{"compound": "Ba3Ta4O12", "space_group": "Im-3m", "method": "derived from the RPA on formation and cohesion (on r2SCAN's orbitals)", "formation energy per O atom by the RPA [eV]": -4.99}
{"compound": "strontium yttrium tantalate", "space_group": "I4/m", "method": "derived from the RPA on formation and cohesion (on r2SCAN's orbitals)", "formation energy per O atom by the RPA [eV]": -5.77}
{"compound": "B-tantalum pentoxide", "method": "derived from the RPA on formation and cohesion (on r2SCAN's orbitals)", "formation energy per O atom by the RPA [eV]": -4.20}
{"compound": "VMgLiO4", "space_group": "Cmcm", "method": "derived from the RPA on formation and cohesion (on r2SCAN's orbitals)", "formation energy per O atom by the RPA [eV]": -4.64}
{"compound": "BTGS", "space_group": "P321", "method": "derived from the RPA on formation and cohesion (on r2SCAN's orbitals)", "formation energy per O atom by the RPA [eV]": -4.84}
{"compound": "TaMgLaCaO6", "space_group": "P21", "method": "derived from the RPA on formation and cohesion (on r2SCAN's orbitals)", "formation energy per O atom by the RPA [eV]": -5.64}
{"compound": "Ba2CaWO6", "space_group": "I4/m", "method": "derived from the RPA on formation and cohesion (on r2SCAN's orbitals)", "formation energy per O atom by the RPA [eV]": -5.07}
{"compound": "scheelite-type potassium perrhenate", "method": "derived from the RPA on formation and cohesion (on r2SCAN's orbitals)", "formation energy per O atom by the RPA [eV]": -2.93}
{"compound": "ilmenite-type VCuO3", "space_group": "R-3", "method": "derived from the RPA on formation and cohesion (on r2SCAN's orbitals)", "formation energy per O atom by the RPA [eV]": -3.02}
{"compound": "Al2PbO5", "space_group": "Cmcm", "method": "derived from the RPA on formation and cohesion (on r2SCAN's orbitals)", "formation energy per O atom by the RPA [eV]": -3.77}
{"compound": "beta-platinum dioxide", "method": "derived from the RPA on formation and cohesion (on r2SCAN's orbitals)", "formation energy per O atom by the RPA [eV]": -0.78}
{"compound": "ilmenite-type silver antimonate", "method": "derived from the RPA on formation and cohesion (on r2SCAN's orbitals)", "formation energy per O atom by the RPA [eV]": -1.91}